Simulation summary

A (101)-oriented surface of L10 CoPt was studied in r2SCAN, where its work function equals 5.1 eV.

Within r2SCAN, a (011)-oriented surface of orthorhombic indium gallium oxide InGaO2 (Pbca, No. 61) is found to have an ionization potential (IP) of 4.5 eV.

Within r2SCAN+rVV10, orthorhombic scandium telluride Sc5Te2 (Cmcm, No. 63) is found to have an elongation of the equilibrium crystal shape of 1.1, a flatness of the Wulff polyhedron of 1.05, a Wulff area fraction of the main facet family of 36 %, a surface energy weighted by Wulff facet area fractions of 1.104 J/m2, a formation energy ΔEf for a 5 nm crystallite of -0.575 eV/atom and a sphericity of the Wulff shape of 0.95.

A (02-21)-oriented surface of rhombohedral WMo7 intermetallic (R-3m, No. 166) was studied in r2SCAN, where its specific surface energy equals 3.2 J/m2.

Within r2SCAN, hexagonal lutetium tungsten nitride LuWN2 (P6_3/mmc, No. 194) is found to have a ρ of 14.28 g/cc, an energy relative to competing phases of 329 meV atom⁻¹, a cohesive energy per atom of 6.40 eV/atom and a density of states at the Fermi energy of 0.62 per eV per atom.

Within r2SCAN+U, with faces that a learned potential relaxed and DFT didn't, monoclinic MnBO3 (C2/c, No. 15) is found to have an energy of formation of a 5 nm nanocrystal based on surface slabs optimised with an ML potential instead of DFT of -2.275 eV/atom.

Within PBEsol, Be8SnSi8Sb15 (C2) is found to have an average volume per atom of 24 Å³/atom.

Within r2SCAN, orthorhombic Zr3SiC (Cmcm, No. 63) is found to have a shear modulus G of 97 GPa and an elastic modulus of 241 GPa.

Within r2SCAN, hexagonal Lu5Si3N (P6_3/mcm, No. 193) is found to have an average volume per atom of 20 Å³/atom.

Within r2SCAN+U, triclinic lithium vanadium oxide Li3V5O10 (P-1, No. 2) is found to have a net magnetization of 0.0 μB/atom.

monoclinic zirconium nitride Zr5N (C2/c, No. 15) (no spin) was studied in r2SCAN, where its formation energy from the elements equals -0.7 eV/atom.

A (010)-oriented surface of monoclinic LiLa(CO3)2 (C2/c, No. 15) was studied in r2SCAN, where its ionization potential (IP) equals 7.2 eV.